{"compound": "Nb2CSi", "space_group": "Pmm2", "method": "DFT (r2SCAN)", "density of states within about 0.2 eV of the Fermi energy [states/eV per atom]": 0.680, "average Fermi velocity [10⁵ m/s]": 2.592, "intraband plasma frequency ωp (isotropic average) [eV]": 3.364, "orientationally averaged ρλ figure of merit [10⁻¹⁶ Ω m²]": 16.83}
{"compound": "MgAuZn2", "space_group": "I4/mmm", "method": "rSCAN", "density of states within about 0.2 eV of the Fermi energy [states/eV per atom]": 0.195, "average Fermi velocity [10⁵ m/s]": 11.12}